r2SCAN on r2SCAN+rVV10 geometries run on α-Al2O3 (0001) (hydroxylated, bridging OH: 15.3 nm⁻²), surface Al atom (bonded to 5 O; 1.4 Å below the adsorbate-free surface's top heavy atom) beside the adsorbed product of the step O-H* + WF6 → O-WF5* + HF, at a coverage of 0.73/nm² (remark: the product may have lower forms) finished: Bader effective charge of aluminum in the ground state = 2.50 e, Bader charge on Al in the core-hole state, including the charge of the hole = 2.96 e
DFT (r2SCAN) run on wurtzite AlN (space group #186), defect pair of a germanium dopant on an aluminum site and an oxygen dopant on a nitrogen site, charge state 0 finished: Al Bader charge averaged over 2 atoms located 2.2 Å from the center of the defect = 2.42 e, Bader charge of one Al atom 2.3 Å from the defect center = 2.43 e, Bader charge of one N atom 2.7 Å from the defect center = -2.19 e, Bader charge of one N atom 2.8 Å from the defect center = -2.19 e, N QTAIM charge (single atom, 2.9 Å from the defect centre, lower-valued of 2 site types there) = -2.41 e, N QTAIM charge (single atom, 2.9 Å from the defect centre, higher-valued of 2 site types there) = -2.21 e